a-HfO2 with an OH site density of 6.7 sites/nm², reaction Hf(NMe2)4 → HfC8H24N4(H)* (in which the surface's O-H bond parts, with what it took from the surface in brackets; Hf(NMe2)4 = tetrakis(dimethylamido)hafnium) at a full inhibitor layer of isopropanol (bound by iPrOH + OH* → C3H7O* + H2O; 5.0 per nm²), less one molecule per cell,, 1.19 nm² supercell, gas pressure 10 Pa
functional: transition-state theory on HSE06-D3(BJ)//r²SCAN+rVV10
remark: not checked against measurements; one patch of a glass that a learned potential made; the product can fall back, so it assumes a further step that takes 1 s; with estimated vibrations
log₁₀ of the net reaction rate per surface site (s⁻¹) at 150 °C, side reactions ignored: -25.7
log₁₀ of the net reaction rate per surface site (s⁻¹) at 250 °C, side reactions ignored: -24.8
log₁₀ of the net reaction rate per surface site (s⁻¹) at 350 °C, side reactions ignored: -24.1

clean (100)-oriented TiN surface, RuO4 adsorbed on a full inhibitor layer of butyltrihydroxysilane (bound by Si(nBu)(OH)3 → SiC4H11O3* + ½ H2; 5.6 per nm²), less one molecule per cell,, slab cell with a surface area of 1.78 nm²
functional: transition-state theory on r²SCAN+rVV10
remark: not checked against measurements; its electronic state is in doubt; the adsorbed precursor is ionized, so this holds only at about one per cell; with estimated vibrations
log10 of the pre-exponential factor for molecular desorption in s⁻¹ at 250 °C: 15.4

a-SiO2 with an OH site density of 4.1 sites/nm², reaction O-H* + Ru(EtCp)2 → O-Ru(EtCp)* + EtCpH (Ru(EtCp)2 = bis(ethylcyclopentadienyl)ruthenium) at a full inhibitor layer of benzotriazole (bound by benzotriazole + OH* → C6H4N3* + H2O; 2.1 per nm²), less one molecule per cell,, 1.45 nm² supercell, gas pressure 10 Pa
functional: transition-state theory on ωB97M-V//r²SCAN+rVV10
remark: not checked against measurements; one patch of a glass that a learned potential made; the reference layer relaxed to a lower form; the slab has a lower form; with estimated vibrations
log₁₀ of the net reaction rate per surface site (s⁻¹) at 150 °C, side reactions ignored: -13.8
log₁₀ of the net reaction rate per surface site (s⁻¹) at 250 °C, side reactions ignored: -10.7
log₁₀ of the net reaction rate per surface site (s⁻¹) at 350 °C, side reactions ignored: -8.9

clean Ru(0001), reaction HfCp(NMe2)3 → Hf(C5H5)(NMe2)2* + NMe2* (HfCp(NMe2)3 = (cyclopentadienyl)tris(dimethylamido)hafnium) at a full inhibitor layer of butyltrihydroxysilane (bound by Si(nBu)(OH)3 → SiC4H11O3* + ½ H2; 5.1 per nm²), less one molecule per cell,, slab cell with a surface area of 1.57 nm²
functional: r²SCAN+rVV10
remark: not checked against measurements; from a constrained structure, not a true saddle; the reference layer relaxed to a lower form
apparent activation energy relative to the separated reactants: 4.08 eV
activation barrier relative to the adsorbed state: 4.81 eV
ΔE_TS, inhibited minus uninhibited surface, each at its best site: 6.57 eV

clean Cu(111), reaction Ru(tmm)(CO)3 → Ru(tmm)(CO)2* + CO* (Ru(tmm)(CO)3 = tricarbonyl(trimethylenemethane)ruthenium) at a full inhibitor layer of isopropanol (bound by iPrOH → C3H7O* + ½ H2; 3.4 per nm²), slab cell with a surface area of 1.48 nm²
functional: optB88-vdW//r²SCAN+rVV10
remark: not checked against measurements; the inhibitors move aside, over an unknown barrier
reaction energy to the adsorbed products, relative to the separated reactants: 0.72 eV

(110) face of tungsten with a half monolayer of atomic oxygen adsorbed in threefold hollow positions (2×1 periodicity), tricarbonyl(trimethylenemethane)ruthenium adsorbed on a full inhibitor layer of aniline (bound by aniline → C6H6N* + ½ H2; 3.5 per nm²), less one molecule per cell,, 1.70 nm² supercell, gas pressure 10 Pa
functional: transition-state theory on r²SCAN+rVV10
remark: not checked against measurements; with estimated vibrations
base-10 logarithm of the equilibrium fractional coverage of the intact adsorbate at 250 °C, without reactions: -5.0